We ran HSE06@PBE on anti-Ruddlesden-Popper Ca4Sb2O (space group I4/mmm) (+1.6% biaxial strain in the (001) plane) and found that its theoretical band gap is 1.6 eV.
We ran GW (G0W0 from PBE) on cubic perovskite caesium lead bromide (+2.25% [001]/[110] shear strain) and found that its theoretical band gap is 2.7 eV.
When the tungsten molybdenum oxide WMoO₄ (space group P-6m2) is calculated with PBE+U+D3(BJ), the bulk modulus is 105 GPa.
We ran PET-OMat-S (machine-learned potential) on the cesium chromium sulfide Cs₄Cr₂S₅ (space group Cm) and found that its bulk modulus is 11 GPa.